Computed values

SrNiS3 (P6_3/mmc)
functional: PBEsol+DMFT
largest persistent d-electron local moment in the paramagnet: 0.050 Bohr magnetons
maximum equal-time d-shell moment: 1.024 Bohr magnetons
effective mass enhancement: 1.047

FeTi2Ga2 (P4/mbm)
functional: PBEsol+DMFT
largest persistent d-electron local moment in the paramagnet: 0.894 Bohr magnetons
maximum equal-time d-shell moment: 2.001 Bohr magnetons
effective mass enhancement: 1.961

Zr2TiPtS8 (P2/m)
functional: PBEsol+DMFT
largest persistent d-electron local moment in the paramagnet: 0.042 Bohr magnetons
maximum equal-time d-shell moment: 1.395 Bohr magnetons

MnNiF6 (R-3)
functional: PBEsol+DMFT
largest persistent d-electron local moment in the paramagnet: 2.959 Bohr magnetons
maximum equal-time d-shell moment: 3.080 Bohr magnetons

MgPt4PdSb (P4/mmm), +0.75% biaxial strain in the (001) plane
functional: PBEsol+DMFT
largest persistent d-electron local moment in the paramagnet: 0.006 Bohr magnetons
maximum equal-time d-shell moment: 0.662 Bohr magnetons
effective mass enhancement: 1.005

ScIrCoGe (F-43m), pressure: 15 GPa
functional: PBEsol+DMFT
largest persistent d-electron local moment in the paramagnet: 0.707 Bohr magnetons
maximum equal-time d-shell moment: 1.484 Bohr magnetons
effective mass enhancement: 2.237

MoPt4Se10 (C2/m)
functional: PBEsol+DMFT
largest persistent d-electron local moment in the paramagnet: 1.949 Bohr magnetons
maximum equal-time d-shell moment: 2.494 Bohr magnetons

Ta3Ni4 (I4/mmm), uniaxial strain ε = -2% along [100]
functional: PBEsol+DMFT
largest persistent d-electron local moment in the paramagnet: 0.054 Bohr magnetons
maximum equal-time d-shell moment: 1.041 Bohr magnetons
effective mass enhancement: 1.133

C11b Ti2Pd, +1.5% [100]/[001] shear strain
functional: PBEsol+DMFT
largest persistent d-electron local moment in the paramagnet: 0.109 Bohr magnetons
maximum equal-time d-shell moment: 1.665 Bohr magnetons
effective mass enhancement: 1.178

Fe2CoGe (F-43m), -1% (110) biaxial strain
functional: PBEsol+DMFT
largest persistent d-electron local moment in the paramagnet: 2.435 Bohr magnetons
maximum equal-time d-shell moment: 2.667 Bohr magnetons

YTi2N3 (I4/mmm), using the YZr2N3 cell parameters
functional: PBEsol+DMFT
largest persistent d-electron local moment in the paramagnet: 0.142 Bohr magnetons
maximum equal-time d-shell moment: 1.428 Bohr magnetons
effective mass enhancement: 1.276

In3VO7 (R3m), -1% (0001) biaxial strain
functional: PBEsol+DMFT
largest persistent d-electron local moment in the paramagnet: 0.000 Bohr magnetons
maximum equal-time d-shell moment: 1.472 Bohr magnetons

MnCo4Pd4 (I4/mmm)
functional: PBEsol+DMFT
largest persistent d-electron local moment in the paramagnet: 3.894 Bohr magnetons
maximum equal-time d-shell moment: 3.995 Bohr magnetons

Pb2Mn2STe3 (C2/m)
functional: PBEsol+DMFT
remark: not the ground state
largest persistent d-electron local moment in the paramagnet: 4.838 Bohr magnetons
maximum equal-time d-shell moment: 4.855 Bohr magnetons

Fe4Ni2CdGa (P-4m2)
functional: PBEsol+DMFT
largest persistent d-electron local moment in the paramagnet: 2.506 Bohr magnetons
maximum equal-time d-shell moment: 2.719 Bohr magnetons

CaRuAs (P4/nmm)
functional: PBEsol+DMFT
largest persistent d-electron local moment in the paramagnet: 0.123 Bohr magnetons
maximum equal-time d-shell moment: 1.452 Bohr magnetons
effective mass enhancement: 1.101